Computed values

According to r²SCAN, La(SH)2Br (P21/m, monoclinic) has a first-order pressure coefficient of the electronic gap of -38.6 meV/GPa, a computed V(dE_g/dV) of 1.11 eV, a computed V(∂Eg^dir/∂V) of 1.11 eV and a modulus of hydrostatic compression of 28.7 GPa.